First-principles data

Calculations on Ag2Pd (space group C2/m, no. 12) with SevenNet-0 (machine-learned potential) yield a formation energy of -0.1 eV atom⁻¹.